First-principles data

| formula | space group | system | functional | work function φ [eV] |
|---|---|---|---|---|
| Ba4Sr | I4/m | (100) surface, 10.8 Å slab | r²SCAN | 2.27 |
| eta2-AlCu | - | (100) surface, 10.9 Å slab | r²SCAN | 4.10 |